bilayer of α-In2Se3-type Ga2Se3 (fourfold side down) in AbBcA AcCbA stacking, atomic planes listed from the bottom, A/B/C for anions and a/b/c for cations
functional: optB86b-vdW
remark: not checked against measurements; rough, as the gap is nearly or fully closed; sensitive to the choice of valence shells
energy relative to AbBcA BaAcB stacking: 80.70 meV per unit cell
interlayer spacing between the facing atomic planes: 3.845 Å